DFT results

r²SCAN+rVV10 gives Sr2Ga (I4/mmm) a d_NN(Sr–Ga) of 3.33 Å.
r²SCAN+rVV10 predicts that La3P2 (P-3m1) has a d_NN(La–P) of 2.91 Å.
r2SCAN meta-GGA gives CaLaFe2O6 (Pmn21) a d_NN(Fe–O) of 1.90 Å, a d_NN(Ca–O) of 2.36 Å and a d_NN(La–O) of 2.44 Å.
r²SCAN+rVV10 gives Nb2AgSe2S4 (C2/m) a d_NN(Ag–S) of 2.47 Å, a d_NN(Nb–S) of 2.47 Å and a d_NN(Ag–Se) of 2.59 Å.
r2SCAN meta-GGA gives Sr3Si4P6 (P21/m) a d_NN(Si–P) of 2.23 Å and a d_NN(Sr–P) of 3.01 Å.
r²SCAN+rVV10 gives GaNH2 (P3m1) a d_NN(N–H) of 1.02 Å and a d_NN(Ga–H) of 1.57 Å.
r²SCAN+rVV10 predicts that SnZrF6 (P2/c) has a d_NN(Zr–F) of 2.04 Å and a d_NN(Sn–F) of 2.18 Å.
r²SCAN+rVV10 gives Hg2CsF7 (Cmmm) a d_NN(Hg–F) of 2.04 Å and a d_NN(Cs–F) of 3.16 Å.
r2SCAN meta-GGA gives Nb2Sr2O7 (Cmc21) a d_NN(Nb–O) of 1.82 Å and a d_NN(Sr–O) of 2.47 Å.
r²SCAN+rVV10 predicts that MnCoTe2 (P-4m2) has a d_NN(Co–Te) of 2.64 Å and a d_NN(Mn–Te) of 2.64 Å.
r²SCAN+rVV10 predicts that TcReS4 (P-1) has a d_NN(Tc–S) of 2.30 Å and a d_NN(Re–S) of 2.33 Å.
r²SCAN+U gives Ta2FeO6 (P42/mnm) a d_NN(Ta–O) of 1.97 Å and a d_NN(Fe–O) of 2.10 Å.
r2SCAN meta-GGA gives AgMo6S8 (R-3) a d_NN(Ag–S) of 2.41 Å and a d_NN(Mo–S) of 2.42 Å.
r²SCAN+rVV10 predicts that LiI·H2O (Pmma) has a d_NN(O–H) of 0.98 Å, a d_NN(Li–O) of 2.04 Å and a d_NN(H–I) of 2.64 Å.
r2SCAN meta-GGA gives YbMn2Si2 (I4/mmm) a nearest-neighbour spacing d(Si–Si) of 2.38 Å, a d_NN(Mn–Si) of 2.45 Å and a d_NN(Yb–Si) of 3.07 Å.
r²SCAN+rVV10 predicts that TaSe2 (R-3m) has a d_NN(Ta–Se) of 2.59 Å.
r²SCAN+rVV10 predicts that AgHgSBr (Pmma) has a d_NN(Hg–S) of 2.38 Å, a d_NN(Ag–S) of 2.50 Å and a d_NN(Ag–Br) of 2.72 Å.
r2SCAN meta-GGA gives orthorhombic Mo3Al2O12 a d_NN(Mo–O) of 1.76 Å and a d_NN(Al–O) of 1.87 Å.
r2SCAN meta-GGA gives Chevrel phase Mo6CdS8 a d_NN(Mo–S) of 2.41 Å and a d_NN(Cd–S) of 2.45 Å.
r2SCAN meta-GGA gives ordered ZnSe0.5S0.5 (P-4m2) a d_NN(Zn–S) of 2.35 Å and a d_NN(Zn–Se) of 2.44 Å.
r2SCAN meta-GGA gives IrCoHfSc (F-43m) a d_NN(Hf–Co) of 2.78 Å, a d_NN(Sc–Co) of 2.78 Å and a d_NN(Sc–Ir) of 2.78 Å.
r²SCAN+rVV10 gives C8H6CdCl2N4 (Cmcm) a d_NN(C–H) of 1.08 Å, a d_NN(C–N) of 1.33 Å, a nearest-neighbour spacing d(N–N) of 1.33 Å, a nearest-neighbour spacing d(C–C) of 1.39 Å, a d_NN(Cd–N) of 2.36 Å and a d_NN(Cd–Cl) of 2.59 Å.
r2SCAN meta-GGA gives TiFeAs (P-62m) a d_NN(Fe–As) of 2.40 Å and a d_NN(Ti–As) of 2.62 Å.
r2SCAN meta-GGA predicts that Y6Ge3S14 (P3) has a d_NN(Ge–S) of 2.20 Å and a d_NN(Y–S) of 2.72 Å.
r²SCAN+rVV10 gives CaSb2O4 (C2/m) a d_NN(Sb–O) of 1.91 Å and a d_NN(Ca–O) of 2.30 Å.
r2SCAN meta-GGA predicts that UAs2 (P4/nmm) has a nearest-neighbour spacing d(As–As) of 2.82 Å and a d_NN(U–As) of 2.89 Å.
r2SCAN meta-GGA predicts that 2H-NiBaO3 has a d_NN(Ni–O) of 1.87 Å and a d_NN(Ba–O) of 2.83 Å.
r²SCAN+rVV10 predicts that PtSeS (C2/m) has a d_NN(Pt–S) of 2.38 Å and a d_NN(Pt–Se) of 2.50 Å.
r2SCAN meta-GGA gives high-BaSi2O5 a d_NN(Si–O) of 1.58 Å and a d_NN(Ba–O) of 2.69 Å.
r²SCAN+U+rVV10 predicts that FeOHBr (C2/m) has a d_NN(O–H) of 0.97 Å, a d_NN(Fe–O) of 2.08 Å and a d_NN(Fe–Br) of 2.64 Å.
r2SCAN meta-GGA gives InSbP4O14 (Pna21) a d_NN(P–O) of 1.48 Å, a d_NN(Sb–O) of 1.94 Å and a d_NN(In–O) of 2.09 Å.
r²SCAN+rVV10 gives Nb3SeI7 (P3m1) a d_NN(Nb–Se) of 2.53 Å and a d_NN(Nb–I) of 2.74 Å.